the learned potential PET-MAD (on structures that it relaxed and DFT didn't) run on melilite-type Sr2MgSi2O7, ion: Cu, by: interstitial finished: Cu interstitial migration barrier (MLIP) = 1.18 eV, MLFF-predicted migration energy E_m for 3D diffusion of Cu_i = 1.22 eV
the learned potential PET-MAD (on structures that it relaxed and DFT didn't) run on BaLa2PtO5 (P4/mbm), ion: Cu, by: interstitial finished: Cu interstitial migration barrier (MLIP) = 1.97 eV, MLFF-predicted migration energy E_m for 3D diffusion of Cu_i = 1.98 eV